First-principles data

Q: What does ωB97X-D3(BJ) give for gaseous GaCl2(dmae)⁺ (doublet, cation of: dichloro(2-dimethylaminoethoxo)gallium)?
A: The center-to-ligand d_min(Ga–Cl) is 2.093 angstrom, the longest centre–ligand distance r_max(Ga–Cl) is 2.106 angstrom, the Ga-O internuclear distance is 2.053 angstrom, the Ga-N internuclear distance is 2.021 angstrom, the angle between two Ga–Cl bonds is 131 ° and the smallest chlorine–gallium–nitrogen angle is 108 °.

Task: estimate the ωB97X-D3(BJ) result for gaseous GaCl2(OMe) (name: dichloro(methoxo)gallium).
Answer: center-to-ligand d_min(Ga–Cl) 2.107 angstrom, longest centre–ligand distance r_max(Ga–Cl) 2.120 angstrom, Ga-O internuclear distance 1.757 angstrom, angle between two Ga–Cl bonds 120 °, smallest chlorine–gallium–oxygen angle 119 ° and ∠(Cl–Ga–O)_max 120 °

Task: estimate the PBE0-D3(BJ) result for gaseous GaCl2(OiPr).
Answer: shortest center-to-ligand Ga-Cl distance 2.103 angstrom, upper end of the range of central Ga to ligand Cl distances 2.118 angstrom, Ga-O bond length (central atom to ligand) 1.750 angstrom, intrinsic atomic orbital (IAO) charge of the central Ga atom 0.97 e and net atomic charge of the central gallium atom by Bader partitioning 1.71 e

Task: estimate the ωB97X-D3(BJ) result for gaseous GaCl2(OSiH3)⁺ (doublet, cation of: dichloro(siloxo)gallium).
Answer: center-to-ligand d_min(Ga–Cl) 2.051 angstrom, longest centre–ligand distance r_max(Ga–Cl) 2.227 angstrom, Ga-O internuclear distance 1.769 angstrom, angle between two Ga–Cl bonds 123 °, smallest chlorine–gallium–oxygen angle 101 ° and ∠(Cl–Ga–O)_max 136 °

Task: estimate the ωB97X-D3(BJ) result for gaseous GaCl3(OMe2) (name: trichloro(dimethyl ether)gallium).
Answer: center-to-ligand d_min(Ga–Cl) 2.141 angstrom, longest centre–ligand distance r_max(Ga–Cl) 2.152 angstrom, Ga-O internuclear distance 2.029 angstrom, narrowest Cl–Ga–Cl angle 116 °, largest Cl–Ga–Cl bond angle 117 ° and smallest chlorine–gallium–oxygen angle 98 °

Q: What does ωB97X-D3(BJ) give for gaseous GaCl3(NCMe)⁻ (doublet, in loosely held pieces, anion of: (acetonitrile)trichlorogallium)?
A: The smallest Ga–Cl separation is 2.252 angstrom and the Ga-N internuclear distance is 6.517 angstrom.